Calculated properties

r²SCAN+D3(BJ) run on WSTe (R3m) finished: unit cell dimension a = 3.347 Å, lattice constant c = 19.83 Å, D_calc = 8.895 g cm⁻³, mean nearest-neighbour distance = 2.522 Å, d_min(Te–first shell) = 2.709 Å, d_max from Te to its first coordination shell = 2.709 Å